Simulation summary

Pa$_{2}$GeSbH$_{2}$ [No. 164] | r2SCAN meta-GGA | H 1s-band center vs. VBM (occupied states) -4.74 eV
GaHCl$_{2}$ [No. 15] | r2SCAN+rVV10 | effective mass of electrons at an angle of 2° to the crystallographic a axis 0.62 m_e | electron mass 2° off the ab-plane normal 3.3 m_e | electron effective mass along b 9.7 m_e
KNaLaNbO5 [P4/nmm] | HSE06 hybrid DFT | calculated bandgap 5.1 eV
Li3Ce2US6 [C2/m] | r2SCAN meta-GGA | formation energy -1.9 eV atom⁻¹
LaBN$_{2}$ [No. 2] | r2SCAN meta-GGA | electron band mass 1.60 m_e
MgPt [No. 123] | r2SCAN meta-GGA | volume-specific absorption cross-section σ$_{abs}$/V of a small sphere in H₂O (400–700 nm) 18 μm²/μm³ | volume-specific absorption cross-section σ$_{abs}$/V of a small sphere in H₂O (700–1350 nm) 4.9 μm²/μm³
Th$_{2}$PuP$_{3}$ [No. 71] | r2SCAN meta-GGA | abs(m$_{spin}$) on Pu (SOC) 4.62 μ_B
SrAgGa$_{2}$Sn [No. 44] | r2SCAN meta-GGA | Sn 5s orbital occupancy per atom 1.4 | E$_{F}$-referenced center of mass of the occupied Sn 5s partial DOS -7.74 eV | Sn 5p orbital occupancy per atom 3.2 | E$_{F}$-referenced center of mass of the occupied Sn 5p partial DOS -2.77 eV
ZrPd8Ga2 [C2/m] | r2SCAN meta-GGA | plasma frequency 3.68 eV | v$_{F}$,rms 4.27 ×10⁵ m/s | resistivity–mean free path product (ρλ) 17.0 ×10⁻¹⁶ Ω m² | smallest intraband plasma frequency 3.19 eV | ω$_{p}$,max 3.99 eV | resistivity–mean free path product along the best axis 14.4 ×10⁻¹⁶ Ω m²
CaCu5-type ThNi$_{5}$ | r2SCAN meta-GGA | R at λ = 450 nm 57 % | R at λ = 550 nm 64 % | R at λ = 633 nm 65 % | R at λ = 650 nm 66 %
jarlite-type Na$_{2}$Sr$_{7}$Al$_{6}$F$_{34}$ | r2SCAN meta-GGA | elastic constant C$_{11}$ 126 GPa | elastic constant C$_{12}$ 52.9 GPa | elastic constant C$_{13}$ 46.2 GPa | elastic constant C$_{22}$ 123 GPa | elastic constant C$_{23}$ 48.7 GPa | elastic constant C$_{33}$ 119 GPa
La$_{4}$Pt$_{2}$Au [No. 141] | r2SCAN meta-GGA | volume-specific absorption cross-section σ$_{abs}$/V of a small sphere in H₂O (400–700 nm) 32 μm²/μm³ | volume-specific absorption cross-section σ$_{abs}$/V of a small sphere in H₂O (700–1350 nm) 4.6 μm²/μm³
AgCuSbO$_{4}$ [No. 74] | r2SCAN meta-GGA | ∂E$_{g}$/∂p 10.1 meV/GPa | calculated hydrostatic deformation potential of the gap (dE_g/dlnV) -1.18 eV | calculated change in the smallest direct energy gap per unit volumetric strain -1.63 eV | normalized volume derivative of the magnetic moment, (V/M)(dM/dV) 0.06 | bulk modulus of elasticity 117 GPa
Y$_{2}$Pd$_{5}$Cu$_{5}$ [No. 47] | r2SCAN meta-GGA | R at λ = 450 nm 54 % | R at λ = 550 nm 58 % | R at λ = 633 nm 61 % | R at λ = 650 nm 61 %
Ca2BiNbO6 [Cmc21] | r2SCAN meta-GGA | formation energy -2.7 eV atom⁻¹
Ca$_{2}$PdAg [No. 11] | r2SCAN meta-GGA | average QTAIM charge of Ca 1.35 e | average QTAIM charge of Pd -1.57 e | average QTAIM charge of Ag -1.14 e